Calculations on H7Mg2Rb3 [#139] with r2SCAN yield a heat of formation of -0.3 eV/atom. With r2SCAN, we obtain for MgAl10O16 [R3m] a magnetization M of 0.0 μB per atom. With r2SCAN, we obtain for CTiZr [#59] an atomic volume of 15 Å^3/atom. With r2SCAN, we obtain for B2C3Th2 [#12] a density of 9.00 g/cm3, an energy relative to competing phases of -24 meV atom⁻¹, a crystal binding energy relative to isolated atoms of 7.27 eV/atom and a density of states at the Fermi energy of 0.16 per eV per atom.